compound  system  functional  remark  pre-reaction adsorption energy (negative = favorable) [eV]
Si(100)-2×1 with the dangling bond of every dimer atom saturated by one F  etch step (*Si)2(*SiF)SiF + HF(g) → (*Si)2SiF2 + *SiHF (HF breaking the Si-Si dimer bond; doped with As; As in place of a subsurface Si, two bonds from the site), 1.18 nm² cell  RPBE//r²SCAN+rVV10  not checked against measurements; a state is metallic, and so sensitive to the k-mesh  -0.01